Calculated properties

| Formula | Case | Method | Remark | Result |
|---|---|---|---|---|
| isolated slab with 6 metal-atom layers built from bulk non-polar Pbcn Hf0.5Zr0.5O2 in the (100) orientation | indices for lattice parameters 4.9, 5.7 and 5.2 Å, cation planes alternately Hf and Zr, ε_biaxial = -1.5%, pristine surfaces | r2SCAN on r2SCAN+rVV10 geometries | not checked against measurements; it may have no barrier to the lower form; only metastable | surface energy (mean of both faces, relative to the equally strained crystal) 2.11 J/m2; energy relative to the bulk monoclinic (P21/c) phase without strain 751.4 meV per cation; magnitude of the difference between its faces' vacuum levels 0.44 eV |
| vacuum-separated HfO2 (100) slab containing 16 cation planes and constructed from the tetragonal structure (space group P42/nmc) | indices based on a 3.6 × 3.6 × 5.2 Å unit cell, bare surfaces | one-shot HSE06 on r2SCAN+rVV10 orbitals and geometries | not checked against measurements | surface energy (mean of both faces) 1.27 J/m2; energy relative to the bulk monoclinic (P21/c) phase 337.8 meV per cation; energy of the crystal that it was cut from relative to the bulk monoclinic (P21/c) phase 155.5 meV per cation |
| vacuum-separated ZrO2 (112) slab containing 8 cation planes and constructed from the tetragonal structure (space group P42/nmc) | top and bottom surfaces each with 3 O swapped for as many NH per 37 Å², Miller indices of the 3.6 × 3.6 × 5.2 Å cell | HSE06 on r2SCAN+rVV10 geometries | not checked against measurements | surface energy (mean of both faces, relative to the crystal and free NH3 and H2O at 0 K) 2.65 J/m2; energy relative to the bulk monoclinic (P21/c) phase and free NH3 and H2O at 0 K 859.5 meV per cation; energy of the crystal that it was cut from relative to the bulk monoclinic (P21/c) phase 95.3 meV per cation; energy change from the bare film (per O replaced by NH, taking up NH3 and giving off H2O, negative if favorable) 0.805 eV |